Computed values

[HSE] La2MgNiO6 [R-3, rhombohedral], magnesium on the nickel site (Mg_Ni) (remark: further charges may be stable): (0/2−) thermodynamic transition level above the valence band edge = 0.79 eV, (0/2−) thermodynamic transition level below the conduction band edge = 1.89 eV
[DD-RSH-CAM] 8H-SiC [P63mc], B on Si's site, site 2b at 1/3 2/3 0.75 (remark: further charges may be stable): free-to-bound emission linewidth at 300 K (electron capture in charge state 0) = 0.69 eV
[r2SCAN with HSE06 band edges] Ca11Al14O32 [C2, monoclinic], interstitial oxygen (O_i): zero-phonon energy for hole capture at a centre of charge -1 = 2.59 eV, reorganization energy for hole capture by the q = -1 defect = 3.10 eV
[RPA+ on HSE06's orbitals] WSe2 (tungsten diselenide), sodium interstitial migration, bulk 2H, q = +1 (remark: r2SCAN's barrier changed by -0.11 eV from the smaller supercell to the larger, so it may not be converged in the cell's size; this method missed its lab check): migration barrier in the (0 0 1) plane = 1.18 eV